crystal	space group	case	method	remark	E_surf [J/m2]
rhombohedral ZrNbC2 (11-20)	#166	6.4-Å-thick slab	optB88-vdW	doubtful: it includes the strain energy of another functional's geometry	3.32